Sn2GeS3Se3 (P31m) / r²SCAN+D3(BJ)-ATM / CBM effective mass 0.39 mₑ
monoclinic Cd2Zn8Te5SSe4 (Pm, No. 6) / GGA-PBE / CBM effective mass 0.10 mₑ